Calculated properties

formula; space group; system; theory; result
MoCoSi; Pnma; -; HSE; V/N 12 Å^3/atom
Hf5Al2N3; R-3m; +0.5% uniaxial strain along [11-20]; GGA-PBEsol; calculated band gap 0.0 eV